First-principles data

| Crystal | Symmetry | System | Functional | Remark | Result |
|---|---|---|---|---|---|
| hexagonal Ca4GdBi3 | P-6c2, hexagonal | gap: HSE06, wavelength: 365, period: 100, width: 30, height: 150 | Meep, on r²SCAN | - | wire-grid extinction ratio (ER) at λ = 365 nm 30.2 dB; wire-grid transmittance T at λ = 365 nm 65 % |
| monoclinic NaSnF5 | C2/c, monoclinic | - | Meep, on r²SCAN with the gap of HSE06 | - | wire-grid extinction ratio (ER) at λ = 193 nm 0.0 dB; wire-grid transmittance T at λ = 193 nm 97 % |
| tetragonal ordered ZrIn0.8Al0.2 | P4/mmm, tetragonal | - | r2SCAN | - | mean imaginary relative permittivity ε″ due to interband transitions in the 800–2500 nm range 21.5; spectrally averaged (700–1350 nm) volume-normalised absorption of a small nanosphere in water 6.7 μm² per μm³; spectrally averaged (400–700 nm) volume-normalised absorption of a small nanosphere in water 14.0 μm² per μm³ |
| L21 Co2ZrAl | - | - | r2SCAN | - | mass density 6.97 g/cm3; decomposition energy (negative if stable) -84 meV atom⁻¹; crystal binding energy relative to isolated atoms 5.18 eV/atom; N(EF) 0.24 per eV per atom |
| GaAlSb2 | I-42d | - | HSEsol | - | low-frequency dielectric constant 12.8 |
| tetragonal Zr6Ge2O | P4/mnc, tetragonal | - | r2SCAN | - | mass density 7.02 g/cm3; decomposition energy (negative if stable) 254 meV atom⁻¹; crystal binding energy relative to isolated atoms 5.92 eV/atom; N(EF) 0.45 per eV per atom |
| orthorhombic BaCa2UN4 | Fmm2, orthorhombic | - | r2SCAN | - | average volume per atom 16.9 Å3/atom |
| tetragonal ScZnAl2 | P4/mmm, tetragonal | - | linear response in r²SCAN | - | λ 0.20 |
| trigonal Tb2O2Se (terbium oxide selenide) | P-3m1, trigonal | - | r2SCAN | 4f moments left out | net magnetization 0.00 μB per atom |
| monoclinic Rb2CN2 (rubidium cyanamide) | C2/m, monoclinic | - | the Bethe-Salpeter equation for an X-ray absorption spectrum (on r²SCAN's bands) | - | BSE absorption cross-section at the first C K-edge peak 12.4 Mb |
| orthorhombic Nb2BN | Cmcm, orthorhombic | - | r2SCAN | - | ρel-ph (T = 300 K, lowest-resistivity direction) 16.48 μΩ-cm |
| Ca3In2Ge3O12 garnet | - | - | r²SCANh | - | low-frequency dielectric constant 9.8 |
| Sr4SiP4 | P-43n | - | DD-RSH-CAM with spin-orbit coupling | - | theoretical band gap 2.17 eV |
| SnAs4O12 | Pbcn | - | r²SCAN, on the structure from r²SCAN | - | high-frequency dielectric constant calculated with r2SCAN 3.13 |
| tetragonal Fe6RhSi | P4/mmm, tetragonal | - | r²SCAN, for the best-conducting or the mean polarisation | above a zero of ε1 at 7.10 eV that is too damped to count | Epl of the lowest plasmon mode (best-conducting or average polarization) 16.76 eV |
| B1 strontium monoselenide | - | - | AMSET without the carriers' screening of phonons (r²SCAN's bands fitted to HSE06's, with spin-orbit coupling) | - | POP share of the total hole scattering rate at 600 K (pure crystal) 98 %; ratio of the maximum p-type power factor along the best axis to the worst-axis power factor at the same carrier concentration (AMSET, 600 K) 1.0; doping-optimised p-type AMSET power factor along the most favourable axis at 600 K 4.0 μW/(cm K²); σ (p = 10¹⁹ cm⁻³, 600 K, AMSET) 9 S/cm; hole mobility at p = 10¹⁹ cm⁻³ and 600 K (AMSET) 6 cm² V⁻¹ s⁻¹ |